{"compound": "TaCu2In", "space_group": "Fm-3m", "method": "r²SCAN", "lattice constant a [angstrom]": 6.249, "D_calc [g cm⁻³]": 11.51, "nearest-neighbor distance averaged over all atoms [angstrom]": 2.706, "shortest Cu nearest-neighbour distance [angstrom]": 2.706, "longest Cu bond length in the first coordination shell [angstrom]": 2.706}
{"compound": "S1 Se1 Te1 Zn3", "space_group": "Cc", "method": "PBEsol", "mean interatomic distance between tellurium and its 4 nearest neighbouring atoms [angstrom]": 2.599, "mean interatomic distance between sulfur and its 4 nearest neighbouring atoms [angstrom]": 2.342}